Calculated properties

Task: estimate the DFT-HSE06 result for InAg₁₆Y₁₅Se₃₂ [P1].
Answer: computed band gap 1.55 eV

Q: What does r2SCAN+U give for a Cu interstitial (Cuᵢ) in Fe₄DyBaO₇ [P1] (remark: with the framework broken)?
A: The binding energy of one added Cu atom is -2.09 eV.